First-principles data

Within PBE+U, cadmium zinc manganese oxide (CdZnMnO4) in P4122 is found to have a length of lattice vector a of 6.250 Å and a c-axis length of 8.627 Å.
Within DFT-r2SCAN, tungsten titanium nitride (W4TiN5) in I4/m (at 3 GPa) is found to have a density of states within about 0.2 eV of the Fermi energy of 0.460 states/eV per atom.